At the r2SCAN+rVV10 level, the band of the bend of OH bonded to Si (the higher in wavenumber of 2 such; 3 modes per cell) at the reacting site after the step O-H* + HfCl4 → O-HfCl3* + HCl on α-quartz SiO₂(0001) (9.7 geminal silanols nm⁻²) (slab model with a cell area of 1.4 nm²) (remark: such values missed their lab check in r2SCAN+rVV10; the product may have lower forms) shows a harmonic wavenumber of the band's lowest mode of 1045 cm-1, a harmonic wavenumber of the band's highest mode of 1061 cm-1, a harmonic wavenumber (as seen by a field normal to the surface) of 1045 cm-1 and a harmonic wavenumber (as seen by a field parallel to the surface) of 1050 cm-1. According to r2SCAN+rVV10, the band of the antisymmetric C-H stretch of CH3 bonded to C (4 modes per cell) at the reacting site after the step AlMe2(OiPr) → AlMe(OiPr)* + Me* on clean Mo(110) (slab model with a cell area of 1.1 nm²) (remark: such values missed their lab check in r2SCAN+rVV10; the product may have lower forms) has a harmonic wavenumber of the band's lowest mode of 3074 cm-1 and a harmonic wavenumber of the band's highest mode of 3109 cm-1. According to r2SCAN+rVV10, the band of the umbrella of CH3 bonded to Si (2 modes per cell) at the reacting site after the step O-H* + O-SiMe2(NMe2)* → (O)2SiMe2* + HNMe2 (earlier: SiMe2(NMe2)2 binds at O-H and loses NMe2 as HNMe2) on hydroxyl-terminated α-Al₂O₃(0001) (15.3 μ-OH/nm²) (slab model with a cell area of 1.4 nm²) (remark: such values missed their lab check in r2SCAN+rVV10; the product may have lower forms) has a harmonic wavenumber of the band's lowest mode of 1259 cm-1, a harmonic wavenumber of the band's highest mode of 1265 cm-1, a harmonic wavenumber (as seen by a field normal to the surface) of 1265 cm-1 and a harmonic wavenumber (as seen by a field parallel to the surface) of 1259 cm-1. At the r2SCAN+rVV10 level, the band of the symmetric C-H stretch of CH3 bonded to Si (3 modes per cell) at the reacting site after the step SiMe3(NMe2) → SiMe3* + NMe2* on bare Cu(100) (1.0 nm² cell) (remark: such values missed their lab check in r2SCAN+rVV10; the product may have lower forms) shows a harmonic wavenumber of the band's lowest mode of 2955 cm-1 and a harmonic wavenumber of the band's highest mode of 2979 cm-1. At the r2SCAN+rVV10 level, the band of the antisymmetric C-H stretch of CH3 bonded to Si (the lower in wavenumber of 2 such; 4 modes per cell) at the reacting site after the step SiMe3(NMe2) → SiMe3* + NMe2* on clean Al(111) (slab model with a cell area of 1.1 nm²) (remark: such values missed their lab check in r2SCAN+rVV10; the product may have lower forms) shows a harmonic wavenumber of the band's lowest mode of 3063 cm-1 and a harmonic wavenumber of the band's highest mode of 3082 cm-1. At the r2SCAN+rVV10 level, the band of the bend of CH bonded to two C and Ru (mixed with the C-C stretch of CH bonded to two C and Ru; the 2nd highest in wavenumber of 7 such; 2 modes per cell) at the reacting site after the step RuCp2 → Ru(C5H5)* + C5H5* on clean Ru(0001) (slab model with a cell area of 1.0 nm²) (remark: such values missed their lab check in r2SCAN+rVV10; the product may have lower forms) shows a harmonic wavenumber of the band's lowest mode of 1356 cm-1 and a harmonic wavenumber of the band's highest mode of 1376 cm-1. At the r2SCAN+rVV10 level, the band of the antisymmetric deformation of CH3 bonded to In (4 modes per cell) at the reacting site after the step InMe3 → InMe2* + Me* on clean Rh(111) (slab model with a cell area of 1.0 nm²) (remark: such values missed their lab check in r2SCAN+rVV10; the product may have lower forms) shows a harmonic wavenumber of the band's lowest mode of 1414 cm-1 and a harmonic wavenumber of the band's highest mode of 1434 cm-1. According to r2SCAN+rVV10, the band of the Si-F stretch of F bonded to Si (mixed with the antisymmetric Si-N stretch of NH bonded to two Si; motion of the slab's own bonds; 9 modes per cell) on β-Si3N4(0001) with 6.0 F and 6.0 NH per nm² (slab model with a cell area of 1.5 nm²) (remark: such values missed their lab check in r2SCAN+rVV10) has a harmonic wavenumber of the band's lowest mode of 873 cm-1, a harmonic wavenumber of the band's highest mode of 908 cm-1, a harmonic wavenumber (as seen by a field normal to the surface) of 908 cm-1 and a harmonic wavenumber (as seen by a field parallel to the surface) of 874 cm-1. At the r2SCAN+rVV10 level, the band of the bend of CH bonded to two C and Hf (mixed with the C-C stretch of CH bonded to two C and Hf; the 4th highest in wavenumber of 6 such; 4 modes per cell) at the reacting site after the step O-H* + HfCp2Cl2 → O-Hf(C5H5)2Cl* + HCl on hydroxylated monoclinic HfO2(-111), with 2.3 terminal OH and 2.3 bridging OH per nm² (1.3 nm² cell) (remark: such values missed their lab check in r2SCAN+rVV10; the product may have lower forms) shows a harmonic wavenumber of the band's lowest mode of 1032 cm-1 and a harmonic wavenumber of the band's highest mode of 1045 cm-1. At the r2SCAN+rVV10 level, the band of the antisymmetric deformation of CH3 bonded to N (3 modes per cell) at the reacting site after the step SiMe3(NMe2) → SiMe3* + NMe2* on clean GaAs(110) (slab model with a cell area of 1.4 nm²) (remark: the product may have lower forms) shows a harmonic wavenumber of the band's lowest mode of 1462 cm-1 and a harmonic wavenumber of the band's highest mode of 1503 cm-1. At the r2SCAN+rVV10 level, the band of the symmetric C-H stretch of CH3 bonded to Sn (2 modes per cell) at the reacting site after the step O-SnMe3* + H2O → O-SnMe2(OH)* + CH4 (earlier: SnMe4 binds at O-H and loses Me as CH4) on amorphous InGaZnO₄ surface with 6.9 OH groups per nm² (slab model with a cell area of 1.2 nm²) (remark: such values missed their lab check in r2SCAN+rVV10; one small patch, and a learned potential made the glass; the product may have lower forms) shows a harmonic wavenumber of the band's lowest mode of 3022 cm-1 and a harmonic wavenumber of the band's highest mode of 3036 cm-1. At the r2SCAN+rVV10 level, the band of the O-H stretch of weakly hydrogen-bonded OH bonded to Al (the lower in wavenumber of 2 such; 6 modes per cell) on OH/H₂O-terminated AlN(0001) (3:1 ratio, all surface Al atoms capped) (slab model with a cell area of 1.0 nm²) (remark: the slab has an unscreened polarization field; noisy force constants) shows a harmonic wavenumber of the band's lowest mode of 3683 cm-1, a harmonic wavenumber of the band's highest mode of 3775 cm-1, a harmonic wavenumber (as seen by a field normal to the surface) of 3727 cm-1 and a harmonic wavenumber (as seen by a field parallel to the surface) of 3713 cm-1. According to r2SCAN+rVV10, the band of the wag of NH2 bonded to Si (2 modes per cell) at the reacting site before the step N-H* + Hf(NEtMe)4 → N-Hf(NEtMe)3* + HNEtMe on Si(100)-(2×1), with one NH2 and one H on each dimer, and every NH2 on the same side of the row (1.2 nm² cell) has a harmonic wavenumber of the band's lowest mode of 534 cm-1 and a harmonic wavenumber of the band's highest mode of 543 cm-1. At the r2SCAN+rVV10 level, the band of the rock of CH3 bonded to N (mixed with the rock of CH3 bonded to C; the lower in wavenumber of 2 such; 6 modes per cell) at the reacting site after the step Si-H* + Hf(NEtMe)4 → Si-Hf(NEtMe)3* + HNEtMe on H:Si₀.₅Ge₀.₅(100)-2×1 with both atoms of every dimer singly H-terminated (slab model with a cell area of 1.2 nm²) (remark: one random arrangement of the alloy; the product may have lower forms) shows a harmonic wavenumber of the band's lowest mode of 1097 cm-1, a harmonic wavenumber of the band's highest mode of 1130 cm-1, a harmonic wavenumber (as seen by a field normal to the surface) of 1116 cm-1 and a harmonic wavenumber (as seen by a field parallel to the surface) of 1106 cm-1. At the r2SCAN+rVV10 level, the band of the O-H stretch of weakly hydrogen-bonded OH bonded to Ga (the lower in wavenumber of 2 such; 5 modes per cell) on GaN(0001), with OH on three in four of the top Ga atoms and H2O on the rest (1.0 nm² cell) (remark: the slab has an unscreened polarization field) shows a harmonic wavenumber of the band's lowest mode of 3648 cm-1, a harmonic wavenumber of the band's highest mode of 3689 cm-1, a harmonic wavenumber (as seen by a field normal to the surface) of 3676 cm-1 and a harmonic wavenumber (as seen by a field parallel to the surface) of 3668 cm-1.